Computed values

## near-interface Si dangling bond (C3 backbonds) + CH3, SiO2 on polar 4H-SiC, 0.8 Å deep in 4H-SiC, interface 1, Si-face (0001) 4H-SiC/SiO2
hybrid DFT (HSE06) results
remark: one site in one model; the site was built around H, so may be tight; a lower structure may be missing; its depth differs with its charge; not checked against measurements
passivation reaction energy (negative if exothermic) exchanging atoms with graphite and H2 molecules (Fermi level at mid-gap of 4H-SiC): -0.31 eV
ΔE_pass for CH4 → 1/2 H2 passivation (exothermic < 0), E_F at midgap of 4H-SiC: 1.06 eV

## N dangling bond (backed by two Si) with added CH3 near the interface of nitrided SiO2 on Si(001), z = 2.0 Å into amorphous SiO2, with z = 0 at interface 2
hybrid DFT (HSE06) results
remark: one site in one model; the site was built around H, so may be tight; a lower structure may be missing; not checked against measurements
passivation reaction energy (negative if exothermic) exchanging atoms with graphite and H2 molecules (Fermi level at mid-gap of Si): -0.74 eV
passivation reaction energy ΔE_r (products minus reactants, CH4 source, 1/2 H2 by-product, E_F at mid-gap of Si): 0.63 eV